First-principles data

Calculations on TiV5Pd2 in P-4m2 with r2SCAN yield an imaginary part of the interband dielectric function at 3 eV of 15 and an imaginary part of the interband dielectric function at 5 eV of 9.1.
With r2SCAN, we obtain for tetragonal AuPt₂Sr₅ in I4/mcm an imaginary part of the interband dielectric function at 0.5 eV of 48, an imaginary part of the interband dielectric function at 0.75 eV of 28, an imaginary part of the interband dielectric function at 1 eV of 23, an imaginary part of the interband dielectric function at 1.25 eV of 21, an imaginary part of the interband dielectric function at 1.5 eV of 17 and an imaginary part of the interband dielectric function at 2 eV of 11.
With r2SCAN, we obtain for BaPt2Sb2 in C2/m an imaginary part of the interband dielectric function at 3 eV of 8.7 and an imaginary part of the interband dielectric function at 5 eV of 8.1.
With r2SCAN, we obtain for ErCd in Pm-3m an imaginary part of the interband dielectric function at 3 eV of 11 and an imaginary part of the interband dielectric function at 5 eV of 3.9.
With r2SCAN, we obtain for orthorhombic Au₃Cu₂Pd₃ in Pmmm an imaginary part of the interband dielectric function at 0.5 eV of 38, an imaginary part of the interband dielectric function at 0.75 eV of 26, an imaginary part of the interband dielectric function at 1 eV of 21, an imaginary part of the interband dielectric function at 1.25 eV of 21, an imaginary part of the interband dielectric function at 1.5 eV of 20 and an imaginary part of the interband dielectric function at 2 eV of 15.
Calculations on tetragonal Mn₂YbSi₂ in I4/mmm with r2SCAN yield an imaginary part of the interband dielectric function at 0.5 eV of 42, an imaginary part of the interband dielectric function at 0.75 eV of 29, an imaginary part of the interband dielectric function at 1 eV of 11, an imaginary part of the interband dielectric function at 1.25 eV of 14, an imaginary part of the interband dielectric function at 1.5 eV of 13 and an imaginary part of the interband dielectric function at 2 eV of 22.
Calculations on trigonal NiThSiH in P3m1 with r2SCAN yield an imaginary part of the interband dielectric function at 3 eV of 15 and an imaginary part of the interband dielectric function at 5 eV of 7.7.
Calculations on hexagonal Co₃W in P6̄m2 with r2SCAN yield an imaginary part of the interband dielectric function at 3 eV of 21 and an imaginary part of the interband dielectric function at 5 eV of 7.5.